First-principles data

crystal; space group; case; method; remark; result
delta-FeAl3Si2; Pbcn; Ge substitutional on Al (10-fold site), 1 in every 12 substituted; HSEsol; doubtful; electronic DOS in a window of about ±0.4 eV centered on the Fermi energy 0.205 states/eV per atom
PtAgCu2; R-3m; Co substituting for Pt, 12.5% Co; DFT (r2SCAN); -; "electronic DOS in a window of about ±0.4 eV centered on the Fermi energy 0.391 states/eV per atom; DOS spin polarization near EF -6.22 %; largest local magnetic moment (spin contribution) 2.091 μB"
TiNi2Cu; P4/mmm; neutral antisite Cu on the Ni sublattice, cell size N_atoms = 32; DFT (r2SCAN); -; electronic DOS in a window of about ±0.4 eV centered on the Fermi energy 0.511 states/eV per atom
UReB3; P63/mmc; Y substitutional on U, 1 in every 6 substituted; TM; -; electronic DOS in a window of about ±0.4 eV centered on the Fermi energy 0.513 states/eV per atom
ZrVPt6; P4/mmm; neutral Pt monovacancy (next to 8 Pt, 2 V and 2 Zr), cell size N_atoms = 32; DFT (PBEsol); -; "electronic DOS in a window of about ±0.4 eV centered on the Fermi energy 0.744 states/eV per atom; DOS spin polarization near EF 63.14 %; net spin magnetization integrated over the cell 4.834 μB; largest local magnetic moment (spin contribution) 1.388 μB"
Ru2PtAl3; Cmmm; -; vdW-DF2; -; electronic DOS in a window of about ±0.4 eV centered on the Fermi energy 0.313 states/eV per atom
Hf3Zr7Ga3Sb3; P-62m; neutral antisite Hf on the Zr sublattice (15-fold site), cell size N_atoms = 32; DFT (r2SCAN); -; electronic DOS in a window of about ±0.4 eV centered on the Fermi energy 0.549 states/eV per atom
dimagnesium germanide; P31m; Li substitutional on Mg (4-fold site), 1 in every 18 substituted; DFT (PBEsol); -; electronic DOS in a window of about ±0.4 eV centered on the Fermi energy 0.251 states/eV per atom
titanium disilicide; C2/c; -; WC; -; electronic DOS in a window of about ±0.4 eV centered on the Fermi energy 0.291 states/eV per atom
CdSnBi2; I-42d; neutral Sn monovacancy, cell size N_atoms = 32; DFT (PBEsol); -; electronic DOS in a window of about ±0.4 eV centered on the Fermi energy 0.452 states/eV per atom
AlB2-type uranium diboride; -; neutral C in an interstitial position, cell size N_atoms = 36; hybrid DFT (HSE06); -; electronic DOS in a window of about ±0.4 eV centered on the Fermi energy 0.580 states/eV per atom
Sr3ZrFe2O9; P-3m1; neutral Fe monovacancy, cell size N_atoms = 45; DFT (r2SCAN); -; "electronic DOS in a window of about ±0.4 eV centered on the Fermi energy 0.113 states/eV per atom; DOS spin polarization near EF 49.65 %; net spin magnetization integrated over the cell 16 μB; largest local magnetic moment (spin contribution) 2.747 μB"